- SrCuSb (P63/mmc), S substituting for Sb, 1 in 8: RPBE (remark: doubtful: it includes the strain energy of another functional's geometry) substitution energy 0.13 eV
- SnO2 (P3221), (0001) surface, 6.3 Å film: PBEsol ionization energy 7.83 eV; vs lab value: SnO2 (P42/mnm): ionisation energy = 8.6 eV
- (11$\bar{2}$0)-oriented ordered Ta$_{0.5}$Nb$_{0.5}$C surface (P$\bar{6}$m2), t$_{film}$ = 6.1 Å: PBEsol mean distance to the nearest neighbour 2.099 Å, distance between the film's outermost nuclei 4.418 Å, shortest distance between two atoms 2.023 Å
- ordered Mg$_{0.2}$Zn$_{0.8}$Se$_{0.6}$Te$_{0.4}$ (Cm): r2SCAN lattice constant a 13.83 Å, lattice constant b 4.181 Å, lattice constant c 10.24 Å
- Ga2PAs (C2/m): PBEsol+D3 volume 21.6 Å³/atom
- ordered Ta$_{0.5}$Nb$_{0.5}$As$_{0.5}$P$_{0.5}$ (Imm2), neutral arsenic-on-tantalum antisite defect, supercell of 36 atoms: PBE density of states within about 0.4 eV of the Fermi level 0.331 states/eV per atom
- ordered PdSe$_{0.5}$S$_{1.5}$ (Pc): PBEsol energy of formation -0.31 eV/atom
- MgZn2S2Se (P3m1), P substituting for Se, under +1.5% of biaxial strain in the (0001) plane (on the ordered crystal's own axes), 1 in 4: HSE06 computed widest gap near the Fermi level 2.342 eV, computed gap between filled and empty levels 0.000 eV
- loellingite FeAs$_2$: GW (G0W0@PBE) computed widest gap near the Fermi level 0.409 eV, computed gap between filled and empty levels 0.409 eV; vs lab value: band gap = 0.2 eV (marcasite/loellingite type, 300 to 550 K, thermal gap, from slope Eg/2kT, resistivity vs temperature)
- tetragonal HfSrO$_3$ (I4/mcm): r2SCAN computed band gap 4.60 eV; vs lab value: HfSrO3 (cubic perovskite, Pm-3m): band gap = 6.1 eV
- NiCo$_2$Si$_6$ (P$\bar{3}$m1), neutral silicon-on-cobalt antisite defect, supercell of 36 atoms: PW91 density of states within about 0.4 eV of the Fermi level 0.224 states/eV per atom
- Ni$_7$RuSi$_4$ (C2/m): PBEsol density of states within about 0.4 eV of the Fermi level 0.456 states/eV per atom
- Mo3SSe5 (Cm), sheet, 2 layers: PBE+D3(BJ) (remark: doubtful) ionization energy 4.81 eV
- PtIrGeSi (Pmc2$_1$), neutral iridium-on-silicon antisite defect, pure-element reservoirs, 32-atom supercell: PET-MAD-S 1.6 (machine-learned potential) defect formation energy 2.79 eV
- GaS, two-dimensional (2D) nanosheet, in-plane strain ε$_{xx}$ = ε$_{yy}$ = +1.2%: PBE electron affinity 4.17 eV
- (001)-oriented TaSi$_2$ surface (I4/mmm), t$_{film}$ = 12.3 Å: PBE (remark: doubtful: it includes the strain energy of another functional's geometry) surface energy 1.96 J/m2